First-principles data

crystal & method & remark & result \\
\hline
cubic BaZrO$_{3}$(100) with a cubic Cr(100) overlayer & r²SCAN+rVV10 & this method failed a lab check: work of separation & work of separation 2.59 J/m² \\
Fm-3m NaF(100) on I4/mmm Na2HgO2(110) & r²SCAN+rVV10 & - & work of separation 0.693 J/m²; shortest distance across 2.37 Å; interface dipole -0.440 eV \\
cubic Au(110)/tetragonal GeO$_{2}$(110) interface, lattice match 2 & r²SCAN+rVV10 with HSE06 band edges & this method failed a lab check: a barrier's change between two metals on one substrate & electron barrier 0.443 eV; hole barrier 3.31 eV \\
I41/amd Mo2N(001) on P-3m1 BaMg2P2(10-11) & r²SCAN+rVV10 with HSE06 band edges & this method failed a lab check: a barrier's change between two metals on one substrate & electron barrier 0.148 eV; hole barrier 1.61 eV \\